Simulation summary

the bond scission of adsorbed CH<sub>2</sub>CHCCH that gives CHCHCCH* and H* on copper (111) was studied in r²SCAN+rVV10//rev-vdW-DF2 (remark: the same calculation in rev-vdW-DF2 missed its lab check), where its activation barrier from the adsorbed reactant equals 1.14 eV and its energy of the transition state relative to the gas-phase reactant equals -0.76 eV.
SiHOC(CH<sub>3</sub>)(CHC(CH<sub>3</sub>)(O))* → acac* + SiH* on the Si-terminated (011) surface of MnP-type RhSi (b < a < c) (acac: acetylacetonate) was studied in r²SCAN+rVV10//rev-vdW-DF2 (remark: the same calculation in rev-vdW-DF2 missed its lab check), where its activation barrier from the adsorbed reactant equals 1.61 eV.
the dissociation step *(CH₃)₂NNH₂ → *N(CH₃)₂ + *NH₂ on the (110) facet of W was studied in RPBE//rev-vdW-DF2, where its activation barrier from the adsorbed reactant equals 0.30 eV and its energy of the transition state relative to the gas-phase reactant equals -0.42 eV.
the elementary step CH* -> C* + H* on the Mo(321) surface was studied in optB88-vdW//rev-vdW-DF2 (remark: the same calculation in rev-vdW-DF2 missed its lab check), where its activation barrier from the adsorbed reactant equals 0.80 eV.
Ta(NH<sub>3</sub>)I<sub>3</sub>* → Ta(NH<sub>2</sub>)(HI)I<sub>2</sub>* on the N-terminated ε-TaN(10-11) surface was studied in RPBE//rev-vdW-DF2 (remark: only an estimate, as no saddle converged), where its activation barrier from the adsorbed reactant equals 2.32 eV.
surface decomposition of CH<sub>3</sub>CH<sub>2</sub>CH<sub>2</sub>* to CH<sub>3</sub>CHCH<sub>2</sub>* + H* on the Si termination of tetragonal-phase MoSi<sub>2</sub>(112) was studied in rev-vdW-DF2 (remark: this method missed its lab check; the barrier may be too low, as DFT didn't follow the whole path), where its activation barrier from the adsorbed reactant equals 1.74 eV.
Ru(10-11): BH<sub>2</sub>OC(CH<sub>3</sub>)(CHC(CH<sub>3</sub>)(O))* -> BHOC(CH<sub>3</sub>)(CHC(CH<sub>3</sub>)(O))* + H* was studied in r²SCAN+rVV10//rev-vdW-DF2 (remark: the same calculation in rev-vdW-DF2 missed its lab check; further bonds break past the saddle; the top lies below the separated reactants or products), where its activation barrier from the adsorbed reactant equals -0.05 eV and its energy of the transition state relative to the gas-phase reactant equals -3.50 eV.
the bond scission of adsorbed IrO<sub>2</sub> that gives IrO* and O* on iridium (111) was studied in optB88-vdW//rev-vdW-DF2 (remark: the same calculation in rev-vdW-DF2 missed its lab check), where its activation barrier from the adsorbed reactant equals 0.65 eV.
Within optB88-vdW//rev-vdW-DF2, cyclo[C(CHCH<sub>2</sub>)CHCHCHCH]* → cyclo[C(CHCH)CHCHCHCH]* + H* on Rh(211) (remark: the same calculation in rev-vdW-DF2 missed its lab check) is found to have an activation barrier from the adsorbed reactant of 0.85 eV.
Within RPBE//rev-vdW-DF2, cyclo[CH(SiCl<sub>3</sub>)CHCHCHCH](ads) → Cp(ads) + SiCl<sub>3</sub>(ads) on the Si-terminated (111) surface of C54-TiSi<sub>2</sub> (remark: a lower path, on which other bonds change too, may exist; the reactant is unbound in this method, so this means little) is found to have an activation barrier from the adsorbed reactant of 1.50 eV.
Within rev-vdW-DF2, the reaction Mo(NH3)Cl5* → Mo(NH3)Cl4* + Cl* on Mo/N-terminated β-Mo2N(001) (remark: this method missed its lab check; further bonds break past the saddle) is found to have an activation barrier from the adsorbed reactant of 0.59 eV.
the dissociation of adsorbed CNH to adsorbed NH and C on the Si termination of IrSi(011) (cell with b < a < c) was studied in optB88-vdW//rev-vdW-DF2 (remark: the same calculation in rev-vdW-DF2 missed its lab check), where its activation barrier from the adsorbed reactant equals 2.28 eV.
the elementary step AlH(CH<sub>3</sub>)Br* → AlH(CH<sub>3</sub>)* + Br* on the Al-terminated (110) surface of γ-TiAl was studied in r²SCAN+rVV10//rev-vdW-DF2 (remark: the same calculation in rev-vdW-DF2 missed its lab check; the slab's lower magnetic state isn't used), where its activation barrier from the adsorbed reactant equals 0.18 eV and its energy of the transition state relative to the gas-phase reactant equals -1.85 eV.
the reaction Co(iPr-amd)* → Co* + iPr-amd* on Co/Si-terminated CoSi(100) (iPr-amd: N,N'-diisopropylacetamidinate) was studied in r²SCAN+rVV10//rev-vdW-DF2 (remark: the same calculation in rev-vdW-DF2 missed its lab check; the energy of spin polarization is rev-vdW-DF2's; may be too high, as its change with spin is borrowed; DFT didn't follow the whole path; the slab's lower magnetic state isn't used), where its activation barrier from the adsorbed reactant equals 1.65 eV.
the acetylacetonate-loss step Al(C5H7O2)(CH<sub>3</sub>)* → Al(CH<sub>3</sub>)* + C5H7O2* on NiAl(110) (mixed Al/Ni termination) (acac: acetylacetonate) was studied in rev-vdW-DF2 (remark: this method missed its lab check; DFT didn't follow the whole path), where its activation barrier from the adsorbed reactant equals 0.96 eV.
Within r²SCAN+rVV10//rev-vdW-DF2, the surface reaction CHNH<sub>2</sub>_ads → CNH<sub>2</sub>_ads + H_ads on IrAl(110), Al/Ir termination (remark: the same calculation in rev-vdW-DF2 missed its lab check) is found to have an activation barrier from the adsorbed reactant of 0.89 eV.